Simulation summary

| Crystal | Functional | Remark | Result |
|---|---|---|---|
| P-62m TaN(10-10) on P3121 BaZnO2(0001) | r²SCAN+rVV10 with HSE06 band edges | this method failed a lab check: a barrier's change between two metals on one substrate | barrier height ΦBn 0.545 eV; barrier height ΦBp 3.44 eV |
| interface between Bi(0001) and Al₂O₃(0001) (corundum type) | r²SCAN+rVV10 with HSE06 band edges | - | barrier height ΦBn 5.16 eV |